Computed values

Crystal  Space group  Case  Functional  Remark  Result
gaseous Te(OH)⁻  -  singlet, anion of: hydroxotellurium  ωB97X-D3(BJ)  -  zero-point energy 0.333 eV
EtNH2 adsorbed on bare Rh(111)  -  coverage 1.01 per nm², intact  r2SCAN+rVV10  this method missed its lab check  adsorption energy (negative if bound) -1.58 eV
tetragonal Hf₄NiP  P4/mcc, #124  r²SCAN geometry  PBEsol + Boltzmann transport with a constant relaxation time  the same calculation in r2SCAN missed its lab check on Hall coefficients for a constant mean free path; a component's sign depends on the scattering that is assumed  ordinary weak-field Hall coefficient at 295 K (negative if electron-like) (field along a) 1.59 ×10⁻¹⁰ m³/C; ordinary weak-field Hall coefficient at 295 K (negative if electron-like) (field along c) -0.918 ×10⁻¹⁰ m³/C; ordinary weak-field Hall coefficient at 295 K (negative if electron-like) (averaged over directions) 0.753 ×10⁻¹⁰ m³/C
polar orthorhombic (Pca21) HfO2 with Y on 3.12% of the cation sites, Sc on 3.12% of the cation sites and compensating vacancies on 1.56% of the O sites  -  stress-free, one quasi-random Hf30YScO63 cell, uniform polarization reversal with oxygen crossing the cation planes, through Pbcm  r2SCAN+rVV10  not checked against measurements  switching barrier 166.3 meV per formula unit; energy of the reversed state relative to the start, with the dopants left in place 2.9 meV per formula unit; spontaneous polarization (half the charge switched along c) 67.4 μC/cm²
an isolated pair of neutral N and Ca atoms  -  lowest electronic state found, relative to the separate atoms  scalar-relativistic LDA  not checked against measurements  interaction energy (0.1 Å apart) 10330.6 eV; interaction energy (0.125 Å apart) 7253.9 eV; interaction energy (0.15 Å apart) 5352.9 eV; interaction energy (0.2 Å apart) 3165.5 eV; interaction energy (0.25 Å apart) 1993.0 eV; interaction energy (0.3 Å apart) 1319.1 eV
Ge–Si bond oxidation in Ge(OH)₂F-SiH₃ (SiGe cluster model) by aqueous H₂O₂  -  with 3 extra water molecules treated explicitly, 1 mol L⁻¹ etchant, oxidation via a multistep mechanism  ωB97M-V/SMD//B3LYP-D4  this method missed its lab check; ωB97M-V's barriers for Ge and SiGe are far above those from measured etch rates  gas-phase electronic part of the Gibbs energy barrier at 25 °C 147.6 kJ/mol; continuum solvation part of the Gibbs energy barrier at 25 °C -44.8 kJ/mol; zero-point part of the Gibbs energy barrier at 25 °C -9.2 kJ/mol; thermal enthalpy part of the Gibbs energy barrier at 25 °C 1.0 kJ/mol; entropic (-TΔS) part of the Gibbs energy barrier at 25 °C 0.9 kJ/mol
the gas-phase silylation Rh(CH2CHCH2)(CO)2 + Si2H6 → Rh(SiH3)(CO)2 + SiH3CH2CHCH2  -  -  PBE0-D3(BJ)//ωB97X-D3(BJ)  not checked against measurements  transition-state enthalpy at 298 K (relative to the separated reactants, singlet path, step 2 of 2) 15.7 kJ/mol
SiCl₃CH₃* on Mo(110)  -  -  RPBE//rev-vdW-DF2  the same calculation in rev-vdW-DF2 missed its lab check  adsorption energy (negative if bound) 0.35 eV; formation energy (against CH4(g), SiH4(g), HCl(g) and H2(g)) -1.62 eV
polar o-HfO₂ co-doped on the cation sublattice with In (6.25%) and Ta (6.25%)  -  0 GPa, Hf₂₈In₂Ta₂O₆₄ quasirandom supercell, single configuration  HSE06  -  mean static permittivity (at fixed strain) 21.3; static permittivity along the long axis a (at fixed strain) 18.7; static permittivity along b (at fixed strain) 23.3; static permittivity along the polar axis c (at fixed strain) 22.0
amorphous InGaO_x (In/Ga = 1/1)  -  O atom (bonded to 2 In and 1 Ga; to 2 In and 2 Ga without the defect; 1.82 Å from the defect) at an O vacancy holding one H (charge +1; as H on metal; the missing O was bonded to 2 In and 2 Ga; nearest metals In at 2.2 Å, Ga at 2.4 Å, Ga at 2.4 Å, In at 2.8 Å and Ga at 3.4 Å)  LAK on r2SCAN geometries  such values missed their lab check; a learned potential made the glass  quadrupole coupling C_Q of ¹⁷O 5.25 MHz
MoSi2  I4/mmm  free-standing 0.63 nm diameter [001] nanowire, 18 atoms per repeat, as Mo6Si12  r²SCAN  -  mean change in bond length on relaxing from the ideal cut -2.3 %; largest distance between nuclei across the wire 4.9 Å
amorphous In-Ga-Zn oxide (In:Ga:Zn = 1:1:4)  -  In atom (bonded to 6 O; 3.35 Å from the defect) at interstitial H (charge -1; as a hydroxyl; nearest metals Zn at 2.4 Å, Zn at 2.4 Å, Ga at 3.1 Å, In at 3.4 Å and Ga at 3.4 Å)  r²SCAN  not checked against measurements; a learned potential made the glass; metals trap two of the electrons, and in HSE06 such forms are almost never as stable as charge +1; without the cell's charged background, about 0.2 eV higher per unit of positive charge; with the core hole its sign may differ  initial-state In 1s binding-energy shift (relative to its element's mean in the defect-free film) 0.06 eV; initial-state In 1s binding-energy shift (relative to the same atom without the defect) 0.03 eV
aqueous [Al(C₆H₅O₃)(H₂O)₄]²⁺ ion  -  octahedral, singlet, ligand bound by 1 carbonyl O and 1 phenolic O; ligand, in any protonation state: maltolate  ωB97M-V/SMD//B3LYP-D4 with no outer waters  -  HOMO energy -8.873 eV; LUMO energy (may be a diffuse state) 0.197 eV; continuum solvation energy -858.6 kJ/mol; dipole moment (about the center of mass) 16.53 D
clean Cu(111) surface  -  O atom (bonded to H and O) of intact adsorbed H2O2, adsorbed at a surface density of 1.14 × 10¹⁴ per cm²  PBEsol ΔSCF on r2SCAN+rVV10 geometries  at best metastable, as a reacted form is lower  core-level O 1s binding energy (from the Fermi level, calibrated to one measured line) 531.97 eV
a-InGaZnO₄ at a low density of 4.75 g/cm³  -  O atom (bonded to 1 In, 1 Ga and 1 Zn; 3.05 Å from the defect) at an O vacancy holding one H (charge -1; as H on metal; the missing O was bonded to 2 In, 1 Ga and 1 Zn; nearest metals Ga at 1.7 Å, Zn at 2.6 Å, In at 2.6 Å, In at 3.0 Å and Zn at 3.4 Å)  LAK on r2SCAN geometries  such values missed their lab check; a learned potential made the glass; it may ionize in a larger cell; metals trap two of the electrons, and in HSE06 such forms are almost never as stable as charge +1; includes a lasting rearrangement of the glass  quadrupole coupling C_Q of ¹⁷O 4.30 MHz
gas-phase DEA reaction TiHCl + e⁻ → TiCl + H⁻  -  -  PBE0-D3(BJ)//ωB97X-D3(BJ)  not checked against measurements  thermochemical threshold energy at 0 K 2.06 eV
(313) twin interface in C54-phase TiSi₂  -  cell axes named in order of increasing length, a, b, c  r²SCAN  not checked against measurements  grain boundary energy 1.348 J/m²; excess volume per area 0.15 Å
lanthanum-doped wurtzite Al₀.₇₅Sc₀.₂₅N (2.08% of cation sites)  -  zero pressure, single Al₃₅Sc₁₂LaN₄₈ SQS realization, lowest switching path found with all atoms free to move independently, 48 f.u.  LDA  not checked against measurements  switching barrier 81.1 meV per formula unit
hexagonal InTaSe₂  P6̄m2, #187  r²SCAN geometry  r²SCAN  the lattice has imaginary phonons at 295 K in one or more functionals  product ρλ of resistivity and mean free path (constant mean free path, along a) 19.4 ×10⁻¹⁶ Ω m²; product ρλ of resistivity and mean free path (constant mean free path, along c) 34.5 ×10⁻¹⁶ Ω m²; product ρλ of resistivity and mean free path (constant mean free path, from the conductivity's mean over directions) 22.7 ×10⁻¹⁶ Ω m²
0.25 ML O(hcp)/Ru(0001)-(2×2)  -  surface Ru atom (bonded to H, O and 9 Ru; 1.1 Å below the adsorbate-free surface's top heavy atom; one of 2 alike) beside adsorbed atomic H, adsorbed at a surface density of 0.99 × 10¹⁴ per cm²  r2SCAN on r2SCAN+rVV10 geometries  -  Bader charge of Ru (ground state) 0.28 e; Bader charge of Ru (with the core hole, counting its charge) -0.04 e
reaction Ni(EtCp)2* → Ni(cyclo[C(CHCH3)CHCHCHCH])(EtCp)* + H* on Al/Ni-terminated NiAl(110) precovered with 12.2 Al per nm²  -  1.64 nm² surface supercell  harmonic transition-state theory on r2SCAN+rVV10//rev-vdW-DF2  the same calculation in rev-vdW-DF2 missed its lab check on clean surfaces' barriers; may be too fast, as any rise to the separated fragments isn't counted  log10 of the forward rate constant in s⁻¹ (200 °C) 3.2; log10 of the forward rate constant in s⁻¹ (300 °C) 4.9; log10 of the forward rate constant in s⁻¹ (400 °C) 6.1; log10 of the reaction probability per collision from the gas (300 °C) -3.3
the aqueous cleavage of the Si-Si bond of SiH(NH2)2-SiH3 (a cluster model of silicon-rich nitride) by HF2⁻  -  3 further explicit waters, etchant at 1 mol/L, associative path  PBE0-D3(BJ)/SMD//B3LYP-D4  this method missed its lab check  Gibbs energy of the reactant complex relative to the separated reactants (25 °C) 27.5 kJ/mol; Gibbs energy of the first intermediate relative to the separated reactants (adduct, 25 °C) -28.6 kJ/mol; Gibbs energy of the second transition state relative to the separated reactants (Si-F forms, 25 °C) 36.6 kJ/mol; Gibbs energy of the second intermediate relative to the separated reactants (adduct, 25 °C) 0.5 kJ/mol; Gibbs energy of the third transition state relative to the separated reactants (Si-Si breaks, 25 °C) 28.4 kJ/mol; Gibbs energy of the third intermediate relative to the separated reactants (with the bond broken and a new group on the center, 25 °C) -18.6 kJ/mol
a vacancy of Se beside a vacancy of Se in the same plane in free-standing monolayer GaSe  -  -  dielectric-dependent range-separated hybrid r2SCAN  -  most stable charge with Fermi level in mid gap 0.00 e; highest stable charge 2 e; lowest stable charge -2 e
isolated Rh atom adsorbed on the bare Ta termination of θ-TaN(0001)  -  -  r2SCAN+rVV10  this method missed its lab check on barriers; the slab's magnetism may be an artefact  hopping diffusion barrier in the easiest direction 0.451 eV
gas-phase reaction TeH(NEt2) → Te + HNEt2  -  -  r2SCAN-D4//PBE0-D3(BJ)  not checked against measurements; spin-orbit coupling is treated only roughly  reaction enthalpy at 298 K 50.5 kJ/mol
P21/c HfO₂ with 6.25% of the cations replaced by Si  -  Hf₃₀Si₂O₆₄ SQS supercell, one configuration, matched to the polar phase's (001) plane at -1% biaxial strain, own lowest-energy orientation  LDA  not checked against measurements; the monoclinic phase is strongly distorted  mean static permittivity (at fixed strain) 17.6; static permittivity normal to the film (at fixed strain, with its long axis along the film's normal and its twofold axis in the film's plane) 15.8; mean optical permittivity 4.89; lowest principal static permittivity (at fixed strain) 15.4; middle principal static permittivity (at fixed strain) 16.6; highest principal static permittivity (at fixed strain) 20.8
cubic indium(III) arsenide  F4̄3m, #216  slip by 1/2[11̄0] on the (111) plane, shuffle set, 3% compressive strain normal to the slip plane, including work against the constant normal stress  LDA on r2SCAN geometries  not checked against measurements  unstable stacking fault energy (relaxed only along the normal) 754 mJ/m²
bare TiN(100)  -  reaction iPrOH → OiPr* + H* (by O-H scission, with the H going to the surface's N; iPrOH = isopropanol), 1.16 nm² cell  r2SCAN+rVV10  its electronic state is in doubt  length of the new H-N bond in the product 1.03 Å
gaseous MgCl(NEt2)  -  -  PBE0-D3(BJ)  -  dipole moment 2.68 D; HOMO energy -5.73 eV; computed HOMO-LUMO gap 4.76 eV; zero-point energy 363.7 kJ/mol; standard entropy at 298 K 410 J/(mol K); harmonic wavenumber of the strongest infrared band 2940 cm-1
the gas-phase dissociative ionization e⁻ + Fe(CO)3(PH3) → Fe(CO)3⁺ + PH3 + 2 e⁻  -  -  ωB97M-V//ωB97X-D3(BJ)  not checked against measurements; far from the other functionals; a ground state's spin is unsure  thermochemical threshold energy at 0 K 7.78 eV
polar dissociation of an isolated SnCl₃(OH) molecule to SnCl₃⁺ and OH⁻ by electron impact  -  -  CCSD(T)//ωB97X-D3(BJ)  not checked against measurements  thermochemical threshold energy at 0 K 10.59 eV
V_N near the SiO₂/GaN interface on the polar faces of GaN  -  1.3 Å into the GaN from interface 1, the Ga face, (0001), of GaN against SiO2, at a site bonded to 4 Ga, Fermi level at the VBM of GaN, against N2 molecules  HSE06  one site in one model; the defect moves or rebonds away from this site; not checked against measurements  formation energy (charge +1) 0.20 eV